{"formula": "bare amorphous Al2O3", "case": "surface Al atom (bonded to 3 O, and to O of the adsorbate; 0.6 Å below the adsorbate-free surface's top heavy atom) beside reacted MeOH (split into CH3O (on Al) and H (on O)), coverage 0.90 per nm²", "xc": "HSE06 ΔSCF on r2SCAN+rVV10 geometries", "remark": "one small patch, and a learned potential made the glass; other products may be lower", "core-level Al 2p3/2 binding-energy shift (relative to the substrate's own line) [eV]": 0.00}
{"formula": "tantalum nitride (TaN)", "sg": "P-6m2", "case": "Pᵢ migration, stable configuration: substitutional P on the N sublattice plus the ejected N atom", "xc": "r²SCAN", "remark": "not checked against measurements; the small cell strains the interstitial, raising its energy; the small cell strains the saddle, raising its energy; a lower path may have been missed", "migration barrier for diffusion within the (001) plane (without zero-point energy) [eV]": 3.90, "migration barrier for diffusion within the (001) plane (with zero-point energy) [eV]": 3.87}
{"formula": "hexagonal La₂O₃", "sg": "P-3m1", "case": "v_La-Ge_La complex, charge -1, spin 1/2, about C1 symmetry, nucleus: La with 7 O at 2.35 to 2.69 Å, 2.69 Å from the atom with the most spin", "xc": "PBEsol on HSE06 geometries", "remark": "this charge is never the stable one; the isotropic part lacks core polarization", "isotropic ¹³⁹La hyperfine coupling a [MHz]": -10.1, "axial ¹³⁹La hyperfine coupling b (A∥ = a + 2b) [MHz]": -1.09}
{"formula": "diffusion of the Ni self-interstitial along the coincidence interface of Si-terminated NiSi2(111) with O-terminated α-quartz SiO2(0001)", "case": "matched at 7:4 surface cells, rotated by 19.1°, SiO2 strained by 2.4% and 2.4%", "xc": "r²SCAN", "remark": "this method missed its lab check; an idealized interface; a path might leave an antisite behind", "migration barrier in the easiest direction minus the bulk's [eV]": 0.14, "migration barrier in the easiest direction minus the bulk's, plus the segregation energy [eV]": -1.52}
{"formula": "Ru-Ti compound RuTi", "sg": "Pm-3m", "case": "vacancy-mediated Ge diffusion, replacing titanium, with a titanium-site vacancy as its partner", "xc": "r²SCAN", "remark": "not checked against measurements; an upper bound; activation energies built on it missed their lab check", "migration barrier (in all three dimensions) [eV]": 2.71, "top of the highest hop in which the guest moves (above the lowest guest-vacancy pair) [eV]": 1.88}
{"formula": "hydroxylated (001) face of anatase-phase TiO₂ bearing 4.7 terminal OH groups per square nanometer", "case": "N atom (in C4H12NSi; bonded to 2 C and Si) of the adsorbed product of the step O-H* + SiH2(NEt2)2 → O-SiH2(NEt2)* + HNEt2, at a coverage of 0.78/nm²", "xc": "r2SCAN ΔSCF on r2SCAN+rVV10 geometries", "remark": "not checked against measurements; the real surface's full reconstruction is left out; the product may have lower forms", "core-level N 1s binding-energy shift (relative to N bonded to 2 C and Si in gaseous SiH2(NEt2)2) [eV]": -0.19, "initial-state part of the N 1s shift (relative to N bonded to 2 C and Si in gaseous SiH2(NEt2)2) [eV]": 0.73, "final-state (screening) part of the N 1s shift (relative to N bonded to 2 C and Si in gaseous SiH2(NEt2)2) [eV]": -0.92}
{"formula": "SiO₂(101) (α-cristobalite, 4.9 single silanols/nm²)", "case": "reaction O-SiMe(OMe)2* + H2O → O-SiMe(OH)(OMe)* + MeOH (co-reactant's ligand exchange; following O-H* + SiMe(OMe)3 → O-SiMe(OMe)2* + MeOH; the grafted Si is bonded to one O of the surface), simulation cell of area 1.63 nm²", "xc": "r2SCAN+rVV10", "remark": "charges from the smooth valence density", "Bader charge of the reacting Si atom at the transition state [e]": 3.11}
{"formula": "zinc-blende ZnSe", "sg": "F-43m", "case": "v_Zn-Al_Zn complex, charge -1, Cs symmetry, local vibrational mode: the 2nd highest of 3, mainly a stretch of Se-Al", "xc": "RPBE at r2SCAN's lattice", "harmonic wavenumber (64-site cell, one k-point) [cm-1]": 337}
{"formula": "In-Zn-O in the amorphous phase (In:Zn at. ratio 2:1)", "case": "O atom (neighbours In at 2.06 Å (which has 5 O), In at 2.12 Å (5 O), In at 2.20 Å (6 O); 2.85 Å from the defect) at interstitial H (charge -1; as H on metal; nearest metals In at 2.0 Å, In at 2.1 Å, In at 2.8 Å, In at 3.0 Å and Zn at 3.0 Å)", "xc": "LAK on r2SCAN geometries", "remark": "such values missed their lab check; a learned potential made the glass; usually not the lowest form at this charge; includes a lasting rearrangement of the glass", "quadrupole coupling C_Q of ¹⁷O [MHz]": 4.25, "field-gradient asymmetry η": 0.26}
{"formula": "a-In–Ga–Zn–O with cation ratio In:Ga:Zn = 5:1:6", "case": "O atom (bonded to 3 In and 1 Zn at 2.12 to 2.20 Å), quenched, defect-free, sample ID 6", "xc": "r²SCAN", "remark": "such values missed their lab check; a learned potential made the glass", "quadrupole coupling C_Q of ¹⁷O [MHz]": -2.54, "field-gradient asymmetry η": 0.67}
{"formula": "In-Zn-O in the amorphous phase (In:Zn at. ratio 1:1)", "case": "O atom (of those within 4 Å) whose 1s level changes most at an O vacancy (charge 0)", "xc": "LAK on r2SCAN geometries", "remark": "such values missed their lab check; a learned potential made the glass; some sites may ionize in a larger cell; some sites aren't minima in HSE06; some sites include a lasting rearrangement of the glass", "size of the quadrupole coupling C_Q of ¹⁷O (mean over the 7 sites where it's bonded to 1 In and 3 Zn) [MHz]": 1.99}
{"formula": "a-HfO₂/a-InGaZn₄O₇ stack", "case": "O atom (bonded to 1 Ga at 1.88 Å, 2 Zn at 1.97 to 2.02 Å and 1 Hf at 2.30 Å; 2.6 Å from the defect's centre; 0.8 Å into the amorphous InGaZn4O7 from the interface) at an O vacancy with added F (charge +1; 1.8 Å into the amorphous HfO2 from the interface) in a stack", "xc": "PBEsol ΔSCF on HSE06 geometries", "remark": "atoms' shifts narrowly missed their lab check; one small model of the interface", "core-level O 1s binding-energy shift (relative to the same atom without the defect) [eV]": 0.27, "initial-state part of the O 1s shift (relative to the same atom without the defect) [eV]": 0.26, "final-state (screening) part of the O 1s shift (relative to the same atom without the defect) [eV]": 0.01}